crystal & space group & theory & remark & ΔH$_{mix}$ relative to Ag$_2$BiAsO$_6$ (C2) and Li$_2$BiAsO$_6$ (C2) [meV per atom] \\
\hline
LiAgBiAsO$_6$ & R3 & r²SCAN & doubtful: the cell and its end members may not have kept one structure & 17.76 \\